Computed values

polar orthorhombic HfO2 (Pca21), defect pair of a nitrogen-on-oxygen substitution and a strontium-on-hafnium substitution, charge 0, spin 1/2, on the O site with 3 Hf at a mean 2.10 Å, about C1 symmetry, nucleus: Sr with 7 O at 2.34 to 2.92 Å and 1 N at 2.71 Å, part of the defect, 2.71 Å from the atom with the most spin
functional: HSE
remark: the electron may be partly the host's own
quadrupole coupling eQVzz/h of ⁸⁷Sr: 84.9 MHz
field-gradient asymmetry η: 0.83
net spin on the atom (in its Voronoi cell): 0.002 electrons
net d spin on the atom (in its PAW sphere): 0.001 electrons